Computed values

When the recoil ejection of SO from the surface of MoS2 monolayer with 8.6 added O atoms/nm² (E_recoil = 3.075 eV applied to SO as a whole along the outward surface normal, 2 S-O surface bonds, S 3.25 Å below the topmost atom, 1.40 nm² cell, 0 K, single trajectory, desorbing fragment = kicked atoms and any ligands dragged along, minus those lost) is calculated with r2SCAN molecular dynamics (remark: may be off, as the trajectory didn't conserve energy well), the kinetic energy of the departing fragment along the surface normal at t = 15.52 fs is 2.50 eV, the kinetic energy of the departing fragment along the surface normal at t = 33.97 fs is 1.76 eV, the kinetic energy of the departing fragment along the surface normal at t = 53.7 fs is 1.60 eV, the kinetic energy of the departing fragment along the surface normal at t = 74.37 fs is 1.38 eV, the kinetic energy of the departing fragment along the surface normal at t = 95.37 fs is 1.23 eV and the kinetic energy of the departing fragment along the surface normal at t = 119.37 fs is 0.95 eV. We ran r2SCAN molecular dynamics on the recoil ejection of HfF5 from the surface of fluorinated monoclinic HfO2(-111), with 18.3 F per nm² (kick along the outward normal to the group HfF5 as a whole with ligands that it shared with its neighbours, which has 3 Hf-O and 7 F-Hf bonds to the surface and whose Hf lies 1.78 Å below the highest atom, 1.31 nm² cell at 0 K, one trajectory after a recoil of 11.4 eV, the departing fragment being the kicked atoms with any ligands that hung on them, less any that have broken away) (remark: may be off, as the trajectory didn't conserve energy well) and found that its kinetic energy of the departing fragment along the surface normal at t = 312.92 fs is 0.39 eV, its kinetic energy of the departing fragment along the surface normal at t = 399.1 fs is 0.54 eV, its kinetic energy of the departing fragment along the surface normal at t = 477.1 fs is 0.51 eV and its kinetic energy of the departing fragment along the surface normal at t = 558.1 fs is 0.50 eV. When the recoil ejection of AlCl(OH2) from the surface of reconstructed OH-terminated amorphous Al2O3 after addition of HCl at 3.6 per nm² (E_recoil = 10.38 eV applied to AlCl(OH2) as a whole along the outward surface normal, 3 Al-O surface bonds, Al 1.47 Å below the topmost atom, 1.11 nm² cell, 0 K, single trajectory, desorbing fragment = kicked atoms and any ligands dragged along, minus those lost) is calculated with r2SCAN molecular dynamics (remark: may be off, as the trajectory didn't conserve energy well; a learned potential made the glass), the kinetic energy of the departing fragment along the surface normal at t = 10.3 fs is 9.25 eV, the kinetic energy of the departing fragment along the surface normal at t = 22.3 fs is 6.97 eV, the kinetic energy of the departing fragment along the surface normal at t = 35.8 fs is 4.71 eV, the kinetic energy of the departing fragment along the surface normal at t = 52.3 fs is 3.14 eV, the kinetic energy of the departing fragment along the surface normal at t = 71.8 fs is 1.91 eV and the kinetic energy of the departing fragment along the surface normal at t = 100.3 fs is 0.91 eV.